First-principles data

Zn5SSe4 (space group R3m), -2.4% biaxial strain in the (11-20) plane / MACE-MPA-0+D3(BJ) (machine-learned potential) / energy relative to the unstrained cell: 9.710 meV/atom / mean in-plane stress, positive in tension: -2.932 GPa
Hf3TiIn (space group Imm2) / HSE06 / bulk modulus: 110 GPa
In<sub>2</sub>Ga<sub>2</sub>N<sub>3</sub>As (space group Pmm2), at the lattice parameters of In<sub>2</sub>Al<sub>2</sub>N<sub>3</sub>As / r²SCAN / calculated band gap: 0.00 eV
W<sub>2</sub>Co (space group Fmmm) / PBEsol / bulk modulus: 310 GPa